First-principles data

* chalcopyrite-type ZnSnP2: GGA-PBEsol maximum phonon frequency at Γ with the non-analytical term correction 351 1/cm